Compound & Case & Functional & Remark & Free-hole density normalized to the dopant density (p/N$_{dop}$) \\
\hline
Ta-doped 2H-WS$_2$ (P63/mmc) with 3.12% of W sites substituted (5.7×10²⁰ cm⁻³) & bulk layered structure, periodically repeated neutral impurities, r2SCAN+rVV10 lattice of the pure host, spin-orbit coupling not included & LAK on r2SCAN+rVV10 geometries & not checked against measurements & 1 \\